Calculated properties

r²SCAN+rVV10 run on Li2Zn2InGa5As8 (Pmm2) finished: modulus of elasticity in shear = 44 GPa, elastic modulus (E) = 109 GPa
r²SCAN+rVV10 with the gap of HSE06, with independent particles run on BiSb3Te6 (R-3m) finished: optical constant k of the film at 193 nm = 1.16, film RI at 193 nm = 1.25
r²SCAN run on MgYSeS (Pmmn), non-spin-polarized finished: calculated band-gap energy = 0.00 eV
r²SCAN run on BaHg2As2 (I41/amd) finished: formation enthalpy = -0.61 eV per atom
Meep, on r²SCAN run on Pt6TaHf2 (P4/mmm) finished: WGP ER (λ = 365 nm) = 38.1 dB, wire-grid polarizer transmittance at 365 nm = 65 %
r²SCAN+rVV10 run on SnGa2MgAs4 (I-4) finished: magnetic moment per atom = 0.00 μB/atom
r²SCAN run on Cu2BaO4 (Cmmm) finished: magnetic moment per atom = 0.00 μB/atom
r²SCAN run on AlGa12InN14 (P3) finished: formation enthalpy = -0.67 eV per atom